Calculated properties

According to DFT (PBEsol), a hexagonal Mg3Rh2NiIn3(10-10) slab [P-62m] (t_film = 6.5 Å) has a specific surface energy of 1.39 J/m2.
According to HSEsol, a tetragonal Pt8Al(100) slab [I4/mmm] (t_film = 12.4 Å) (remark: doubtful: it includes the strain energy of another functional's geometry) has a specific surface energy of 2.50 J/m2.